Computed values

Within r²SCAN+rVV10, HgTa28Te4Se4 [P4mm] is found to have a bulk elastic modulus of 51 GPa.
ZnHg4Hf2 [P4/mmm] was studied in r²SCAN, where its bulk elastic modulus equals 90 GPa.
Cr3H3SiCO6 [P-3] was studied in r²SCAN+U+rVV10, where its bulk elastic modulus equals 43 GPa.
Zn7Pd16Zr6 [Fm-3m] was studied in r²SCAN, where its bulk elastic modulus equals 157 GPa.